Simulation summary

[hybrid DFT (HSE06)] monoclinic ZnN6 (space group No. 5), point defect C_N (site 6 of 8), doped with 8.33% carbon: theoretical widest gap near the Fermi level = 2.670 eV, theoretical gap between filled and empty levels = 2.486 eV, net spin moment of the cell = 1 μB, largest spin moment on one atom = 0.352 μB